Computed values

methylated amorphous SiO2 (a model of SiOCH), with 2.8 Si-CH3 and 1.4 OH per nm², reaction O-H* + Ru(dmbd)(CO)3 → O-Ru(CO)3(dmbd·H)* (Ru(dmbd)(CO)3 = tricarbonyl(2,3-dimethylbutadiene)ruthenium) at a full inhibitor layer of acetic acid (bound by AcOH + OH* → C2H3O2* + H2O; 0.7 per nm²), 1.45 nm² cell, gas at 10 Pa
functional: transition-state theory on ωB97M-V//r²SCAN+rVV10
remark: not checked against measurements; an unconfirmed saddle; one patch of a glass that a learned potential made; the product can fall back, so it assumes a further step that takes 1 s; the slab may have a lower form; with estimated vibrations
log10 of the net rate per site in s⁻¹, ignoring competing reactions (150 °C): -33.4
log10 of the net rate per site in s⁻¹, ignoring competing reactions (250 °C): -29.9
log10 of the net rate per site in s⁻¹, ignoring competing reactions (350 °C): -27.6

β-Si$_3$N$_4$(0001) with 6.0 × 10¹⁴ cm⁻² OH and 6.0 × 10¹⁴ cm⁻² NH, reaction Mo(C6H6)2 → Mo(C6H6)* + C6H6, 1.50 nm² surface unit cell, gas-phase pressure of 10 Pa
functional: transition-state theory on rev-vdW-DF2//r²SCAN+rVV10
remark: this method missed its lab check on sticking probabilities; a lower path may exist; a structure isn't fully relaxed; an upper limit; from a constrained structure, not a true saddle; the final products' energy is unknown; the product isn't quite the equation's; the slab has a lower form; with estimated vibrations
log10 of the net rate per site in s⁻¹, ignoring competing reactions (150 °C): -28.9
log10 of the net rate per site in s⁻¹, ignoring competing reactions (250 °C): -23.4
log10 of the net rate per site in s⁻¹, ignoring competing reactions (350 °C): -19.7
log10 of the net rate per site in s⁻¹, ignoring competing reactions (450 °C): -17.0

bare (110) face of tungsten, reaction [C5H4N]* + HfI4 → I* + [C5H4N]HfI3* at a full inhibitor layer of pyridine (bound by pyridine → C5H4N* + ½ H2; 4.7 per nm²), less one molecule per cell,, 1.48 nm² surface unit cell, gas-phase pressure of 10 Pa
functional: transition-state theory on rev-vdW-DF2//r²SCAN+rVV10
remark: not checked against measurements; from a constrained structure, not a true saddle; the top may be a constrained point on the way into the layer; with estimated vibrations
log10 of the net rate per site in s⁻¹, ignoring competing reactions (150 °C): -2.9
log10 of the net rate per site in s⁻¹, ignoring competing reactions (250 °C): -3.2
log10 of the net rate per site in s⁻¹, ignoring competing reactions (350 °C): -4.8